[DFT-r2SCAN] NaIrS2 [R-3m], neutral Na vacancy, 28-atom cell, from the pure elements: formation energy E_f = 2.12 eV